DFT results

[DFT (r2SCAN)] In6Hf4ZnMg (#12): average volume per atom = 20.8 A^3/atom
[hybrid DFT (HSE06)] monoclinic barium bismuthate (#12): calculated direct gap Eg,dir = 1.778 eV
[HISS] TlZr2 (#139): lowest zone-centre optic mode frequency (negative when imaginary) = 118.6 cm^-1
[HSEsol] CuGdOSe (#129), +2.25% uniaxial strain parallel to [100]: average volume per atom = 16.5 A^3/atom
[vdW-DF2] TaP (I41md), -3.6% uniaxial strain along [001], other dimensions held: lowest zone-centre optic mode frequency (negative when imaginary) = 132.1 cm^-1
[hybrid DFT (HSE06)] Mg7Sb (#187): E_form = -0.08 eV atom⁻¹
[DFT-LDA] Sn2HfO6 (#162), +1.2% uniaxial strain parallel to [0001]: average volume per atom = 12.0 A^3/atom
[DFT (PBEsol)] RuPt (P4/nmm): E_form = -0.04 eV atom⁻¹